First-principles data

formula  symmetry  theory  formation energy per atom [eV atom⁻¹]
AlGaS3  R3m  RPA@r2SCAN  -1.1
Sr4SSe3  P4/mmm  DFT-PBEsol  -2.1